Within DFT (LDA), Li2HCl (11-20) (R-3m) (8.3 Å thick film) (remark: doubtful: it includes the strain energy of another functional's geometry) is found to have a surface energy of 0.45 J/m².

ScFeCo2Sb2 (Pmn21) was studied in DFT (r2SCAN), where its longitudinal speed of sound in a polycrystal equals 5.272 km/s, its transverse speed of sound in a polycrystal equals 2.935 km/s and its elastic Debye temperature equals 376.6 K.

Within r2SCAN+SOC, In_Ga in GaPdCaSr (C2) (1/7 substitution) is found to have a density of states within about 0.4 eV of the Fermi level of 0.591 states/eV per atom.

Within hybrid DFT (HSE06), CuNiBa2 (11-20) (R3m) (6.4 Å thick film) is found to have a computed band gap of 0.00 eV.

Within HSEsol, Ga7Zn5La (C2) (remark: doubtful) is found to have a density of states within about 0.4 eV of the Fermi level of 0.306 states/eV per atom.

Within DFT-PBEsol, PdScP (Pnma) is found to have a bulk modulus of 155 GPa.

Within DFT (r2SCAN), Al5Co2 (P6_3/mmc) is found to have a lattice constant a of 7.613 Å and a lattice constant c of 7.519 Å. As measured, it has a = 7.68, c = 7.61 Å (D8_11 type).

Within DFT (LDA), Sc_Y (next to 6 S) in Y3SeS2 (P-3m1) (1/12 substitution) is found to have a density of states within about 0.4 eV of the Fermi level of 0.460 states/eV per atom.

Within r2SCAN+rVV10, InWO4 (Cmmm) is found to have a formation energy of -2.04 eV per atom.

AgCaF4 (I4_1/a) was studied in rev-vdW-DF2, where its computed band gap equals 0.00 eV.

Within DFT (r2SCAN), CuPt2Co (11-20) (R3m) (8.0 Å thick film) is found to have a work function of 4.75 eV.

Within HISS, neutral Va_Mo in FeMoV6 (Pm-3) (32-site supercell) is found to have a density of states within about 0.4 eV of the Fermi level of 0.710 states/eV per atom.

Sb substituting for P (site 2 of 2) in CaP2N4 (Cc) (1 in 8) was studied in SevenNet-0+D3(BJ) (machine-learned potential), where its substitution energy equals 3.79 eV.

BaMgPt2Al (I-4m2) was studied in DFT (r2SCAN), where its lattice constant a equals 4.316 Å and its lattice constant c equals 11.67 Å.

Within DFT (LDA), Ce_La in Co2La (P6/mmm) (1/8 substitution) is found to have a substitution energy of 0.04 eV.

Within hybrid DFT (HSE06), NiY2Ge6 (Amm2) is found to have a density of states within about 0.2 eV of the Fermi level of 0.206 states/eV per atom.

Nb2TaTiN4 (110) (P4mm) (10.8 Å thick film) was studied in DFT-PBEsol, where its surface energy equals 1.45 J/m².

Within hybrid DFT (HSE06), Al_Ti in B11 AuTi (P4/nmm) (1/16 substitution) is found to have a substitution energy of 0.26 eV.

Neutral v_Ca in CuPd2Ca2 (Immm) (supercell size: 30 atoms, reference: pure elements) was studied in DFT-PBEsol, where its formation energy equals 2.69 eV.

Within r2SCAN+D3(BJ)-ATM, Sr_K (10-fold site) in PdK3H5 (P4/mbm) (1/12 substitution) is found to have a substitution energy of 0.19 eV.

Within hybrid DFT (HSE06), ordered PbS0.4Se0.6 (001) (Immm) (10.6 Å thick film) is found to have an ionization potential of 4.52 eV.

Within r2SCAN+SOC, L12 Co3Ta is found to have a density of states within about 0.4 eV of the Fermi level of 0.812 states/eV per atom.

Se substituting for S (3-fold site) in Hf5S8 (R-3m) (1 in 16) was studied in r2SCAN-L (remark: doubtful: it includes the strain energy of another functional's geometry), where its substitution energy equals 0.56 eV.

Within DFT-PBEsol, ordered Hf0.5Zr0.5N (010) (C2/m) (6.3 Å thick film) is found to have a work function of 3.86 eV.

Within HSEsol, a (110) film of LaY4Au5 (about 10 Å thick, with Ni for the outermost Au) (remark: doubtful) is found to have a density of states within about 0.2 eV of the Fermi level of 0.518 states/eV per atom.

Sc3Hf4Zr4 (P-1) was studied in DFT (r2SCAN), where its density of states within about 0.4 eV of the Fermi level equals 1.302 states/eV per atom.

InCuPd4 (C2/m) was studied in DFT (r2SCAN), where its volume equals 15.1 Å³ per atom.

Si substituting for O in AgNCO (Cmcm) (1 in 8) was studied in r2SCAN+D3(BJ), where its net spin moment of the cell equals 2 μB and its largest spin moment on one atom equals 0.168 μB.

Within DFT-PBEsol, Si_C (next to 2 Ge and 2 Sn) in ordered Sn0.5Ge2.5C (Cm) (1/8 substitution) (remark: doubtful: it relaxed to a cell whose proportions differ from the given one's by over 8%) is found to have a density of states within about 0.4 eV of the Fermi level of 0.079 states/eV per atom.

InAu2Mg4 (R-3m) was studied in DFT (r2SCAN), where its formation energy equals -0.41 eV per atom.

A neutral S vacancy (site 2 of 2) in Cd3Zn3S4Se2 (P-4m2) (24-atom cell, from the pure elements) was studied in DFT (r2SCAN), where its formation energy equals 3.08 eV.

Within DFT-PBEsol, Ag5SF4 (I4/m) (remark: without LO-TO splitting) is found to have a highest zone-center phonon frequency of 317 cm⁻¹.